| formula | space group | case | functional | remark | result | measured |
|---|---|---|---|---|---|---|
| Rh3NiZn4 | P4/mmm | substitutional Ag on the Rh site (8-fold site), sublattice concentration 1/12 | r2SCAN meta-GGA | - | energy of substitution 0.26 eV | - |
| Ca3Cu2O5(0 1 0) slab | Immm | slab thickness = 7.6 Å | r2SCAN meta-GGA | - | electron affinity (EA) 4.07 eV | - |
| Sc3Ir2CoSn3 | P-62m | neutral Sn vacancy, 27-atom simulation cell | r2SCAN meta-GGA | - | electronic density of states near the Fermi level (within about 0.4 eV) 0.478 states/eV per atom; spin polarization P close to the Fermi level -6.41 %; total spin magnetic moment of the cell 1.694 Bohr magnetons; largest atomic spin magnetic moment 0.828 Bohr magnetons | - |
| ScAlO3 perovskite | Pnma | Hf substituting for Al, 1 in 8 | HSE06 hybrid DFT | - | theoretical largest spacing between adjacent energy levels near the Fermi level 4.944 eV; theoretical HOMO-LUMO energy gap ΔEHL 1.122 eV; total spin magnetic moment of the cell 1 Bohr magnetons | - |
| chalcopyrite CdGeP2 | - | substitutional Te on the P site, sublattice concentration 1/16 | HSE06 hybrid DFT | - | theoretical largest spacing between adjacent energy levels near the Fermi level 1.335 eV; theoretical HOMO-LUMO energy gap ΔEHL 0.000 eV | undoped CdGeP2 (I-42d): band gap = 1.8 eV (0 K) |
| IrNiCuGa3 | P4mm | - | r2SCAN meta-GGA | - | electronic density of states near the Fermi level (within about 0.4 eV) 0.295 states/eV per atom | - |
| Mg2Pd3Sn3 | P63/mcm | Pb substituting for Mg, 1 in 8 | AM05 | - | electronic density of states near the Fermi level (within about 0.4 eV) 0.354 states/eV per atom | - |
| Zr3SSe3Te2 | P3m1 | substitutional Nb on the Zr site (site 3 of 3), sublattice concentration 1/12 | rMS-RPBEl | - | electronic density of states near the Fermi level (within about 0.4 eV) 0.310 states/eV per atom | - |
| TiRu3Al2 | P-3m1 | - | DFT (PBEsol) | - | minimum optical phonon frequency ω_min at the Γ point (imaginary modes negative) 175.6 1/cm | - |
| Sr2Pt4Zn3Al | P-4m2 | substitutional Cu on the Pt site (site 2 of 3), 25% Cu-doped | r2SCAN meta-GGA | - | a 4.303 Å; c 10.45 Å; average distance from the dopant site to its 4 nearest neighbors 2.512 Å; ΔV/V (per-atom volumes) -0.173 % | - |
| AuCu3-type YPd3 | - | neutral Y vacancy, 32-atom simulation cell | r2SCAN+D3(BJ)-ATM | - | electronic density of states near the Fermi level (within about 0.4 eV) 0.686 states/eV per atom | - |
| VMo4(1 0 0) slab | C2/m | slab thickness = 6.3 Å | r2SCAN meta-GGA | - | work function φ 4.06 eV | - |
| FeCo5Ga4 | P4/mmm | - | r2SCAN meta-GGA | doubtful | V/N 11.6 Å3/atom | - |
| B20 NiSi | P213 | (001) surface, 4.5 Å film | DFT-LDA | - | work function φ 4.92 eV | NiSi (Pnma): work function = 4.84 eV (approximate value) |
| L12 Pt3Sn | Pm-3m | substitutional Sb on the Sn site, sublattice concentration 1/8 | optB86b-vdW | - | electronic density of states near the Fermi level (within about 0.4 eV) 0.351 states/eV per atom | - |
| Co4Cu3 | R-3m | - | PET-OMat-S (machine-learned potential) | - | V/N 11.3 Å3/atom | - |
| ordered ZrSi1.25Ge0.75 | Cm | - | r2SCAN meta-GGA | - | formation energy from the elements -0.64 eV per atom | - |
| MoPd2Au2 | P-3m1 | (10-10) surface, 9.7 Å film | DFT (PBEsol) | - | work function φ 4.90 eV | - |
| ZrTi2VS8 | P-1 | neutral Ti vacancy (site 1 of 2), 36-atom simulation cell | HISS | - | total spin magnetic moment of the cell 0.753 Bohr magnetons; largest atomic spin magnetic moment 1.612 Bohr magnetons | - |
| La3ScN2O3 | Cm | - | r2SCAN meta-GGA | - | me* 1.04 m₀ | - |
| tetragonal BaFe2As2 | I4/mmm | (101) surface, 3.7 Å film | DFT (PBEsol) | - | net spin moment 0.89 Bohr magnetons per atom | - |
| AuCu2GeTe4 | I-42m | neutral Cu vacancy, 32-atom simulation cell | DFT-LDA | - | electronic density of states near the Fermi level (within about 0.4 eV) 0.502 states/eV per atom | - |
| CsZn2BO3Cl2 | R32 | - | r2SCAN meta-GGA | - | V/N 23.1 Å3/atom | - |
| BeTl2SiTe4(1 0 0) slab | I-42m | slab thickness = 4.2 Å | HSE06 hybrid DFT | - | theoretical Eg 0.97 eV | - |